{"compound": "hexagonal La2O3", "system": "Hf–vacancy complex (Hf_La–V_O), charge 0, spin 1/2, on the O site with 4 La at a mean 2.39 Å, about Cs symmetry, nucleus: La with 7 O at 2.36 to 2.69 Å, 3.9 Å from the atom with the most spin, mean of 2 alike", "method": "DD-PBE0 on HSE06 geometries", "remark": "hardly checked against measurements for such a metal; this charge is never the stable one; the orbital term is left out, and may be large; the isotropic part lacks core polarization", "isotropic ¹³⁹La hyperfine coupling a [MHz]": 7.70, "axial ¹³⁹La hyperfine coupling b (A∥ = a + 2b) [MHz]": 0.41}